Computed values

compound, symmetry, system, theory, remark, result
hexagonal FeGeNi(11-20) surface, -, 8.0 Å thin film, N12, not the ground state, net magnetic moment μ 0.82 μ_B/atom
C2GeSi3, P2, "Bi(Ge), on 1 of 4 sublattice sites", DFT-LDA, -, density of states within about 0.4 eV of the Fermi energy 0.090 states/eV per atom